Computed values

[DFT (PBEsol)] gallium(III) antimonide, neutral interstitial lithium atom (Li_{i}), 32-atom cell: maximum host-atom displacement = 0.088 Å
[DFT (PBE)] zirconium oxide (P42/nmc, tetragonal), neutral oxygen vacancy (V_{O}), 24-atom cell: maximum host-atom displacement = 0.096 Å
[r2SCAN meta-GGA] ordered Hf0.5Ti0.5O2 (Pc, monoclinic), neutral interstitial hydrogen atom (H_{i}), 24-atom cell: maximum host-atom displacement = 0.266 Å
[DFT (PBEsol)] ordered PbZr0.5Ti0.5O3 (Pm, monoclinic), neutral oxygen vacancy (V_{O}) (next to 1 Zr), 30-atom cell: maximum host-atom displacement = 0.646 Å
[r2SCAN meta-GGA] chalcopyrite silver indium diselenide, neutral native indium interstitial (In_{i}), 32-atom cell: maximum host-atom displacement = 1.782 Å
[rVV10] GeBiSb3Te7 (P3m1, trigonal), neutral native germanium interstitial (Ge_{i}), 36-atom cell: maximum host-atom displacement = 0.394 Å
[DFT (PBE)] Hf3ZrO8 (Pmm2), neutral O vacancy (site 6 of 6), 24-atom cell: maximum host-atom displacement = 0.094 Å
[PBE+D3(BJ)] Janus PtSSe (P3m1, trigonal), neutral native sulfur interstitial (S_{i}), 27-atom cell: maximum host-atom displacement = 1.642 Å
[r²SCAN+D3(BJ)] HfSSe (P3m1, trigonal), neutral native sulfur interstitial (S_{i}), 27-atom cell: maximum host-atom displacement = 1.058 Å
[DFT (PBEsol)] ZnCr2O2Se2 (Cm), neutral Cr vacancy (site 3 of 3), 28-atom cell: maximum host-atom displacement = 0.502 Å
[r2SCAN meta-GGA] antimony arsenide (R3m, rhombohedral), neutral interstitial carbon atom (C_{i}), 32-atom cell: maximum host-atom displacement = 0.805 Å
[DFT (PBE)] Sc-Au compound ScAu3 (P63/mmc, hexagonal), neutral native gold interstitial (Au_{i}), 24-atom cell: maximum host-atom displacement = 0.618 Å